First-principles data

Compound & Space group & Method & Mean density of states in a window of roughly ±0.4 eV centred on E$_F$ [states/eV per atom] \\
\hline
V12GeAs3 & Fm-3 & rMS-RPBEl & 0.912 \\
HfCu$_2$Al & P6$_3$/mmc & DFT-HSE06 & 0.270 \\